Calculated properties

r2SCAN+rVV10 gives a (010)-oriented surface of Li2ZnSe2 (Pmn21, No. 31) a surface energy γ of 0.49 J/m2.